Computed values

compound & space group & theory & Re(ε) at 633 nm & ε$_2$ at 633 nm \\
\hline
Ca3AlSi3 & C2/m & r²SCAN & 11 & 13 \\